Crystal & Symmetry & Case & Functional & Remark & Result \\
\hline
PrOs₄B₄ & #86 & (001)-oriented surface, top layer Os₂B₂, then Pr & r2SCAN & - & workfunction 4.20 eV \\
ordered BaZr₀.₇₅Ti₀.₂₅O₃ & #107 & vacancy on the O sublattice, site 2a at 0 0 -0.0 & r2SCAN with HSE06 band edges & further charges may be stable; By its imaginary polar vibration the perfect crystal would distort at 0 K, and these numbers are for the undistorted form & free-to-bound emission linewidth at room temperature (hole capture in charge state +1) 0.72 eV \\
C14H28Cu2O20 & P-1 & (011) surface, ending in H (out of H3O2) over half a plane of O, 2 H (out of H4O), H, H2O (out of H4O), half a plane of O, CuO, O, H, H2O2 (out of H3O2) and H & r2SCAN+rVV10 & - & unoccupied surface-state position below the conduction band edge 0.15 eV; half the trace of the surface stress tensor (tensile positive) 0.2 N/m \\
Cu₁.₇₅Au₀.₂₅O & #224 & configurationally random alloy & r2SCAN & - & ΔH_mix -4.6 meV per atom; regular-solution interaction parameter -0.063 eV per shared site; calculated density 7.33 g/cm3; deviation from Vegard's law, (V − V_Vegard)/V_Vegard 0.1 % \\
BiScO₃ & #12 & (100)-oriented surface, top layer O, then Bi & r2SCAN & - & surface formation energy 0.62 J m-2 \\
stannite Cu₂ZnGeSe₄ & - & Zn-on-Ge antisite defect, in the growth that favours it most & r2SCAN with HSE06 band edges & further charges may be stable & formation energy E_f of the defect with charge -2 for a Fermi level at the top of the valence band 2.14 eV \\
Sr₄Bi₂O₉ & #14 & vacancy on the Sr sublattice, site 4e at 0.16 0.0 0.67, in equilibrium with the phases into which the crystal would decompose & r2SCAN with HSE06 band edges & - & formation energy E_f of the defect with charge +4 for a Fermi level at the top of the valence band -0.55 eV; formation energy E_f of the defect with charge +3 for a Fermi level at the top of the valence band -0.16 eV; formation energy E_f of the defect with charge +2 for a Fermi level at the top of the valence band 0.87 eV; formation energy E_f of the defect with charge +1 for a Fermi level at the top of the valence band 2.08 eV; formation energy E_f of the defect with charge -1 for a Fermi level at the top of the valence band 5.84 eV; formation energy E_f of the defect with charge -2 for a Fermi level at the top of the valence band 6.24 eV \\
BaCu₆As₂ & #123 & (100)-oriented surface, top layer BaCu₃, then Cu₃As₂ and, on the other side, top layer Cu₃As₂, then BaCu₃ & r2SCAN & - & γ_avg 1.11 J m-2; tensile surface stress averaged over both faces and all in-plane directions 0.2 N/m \\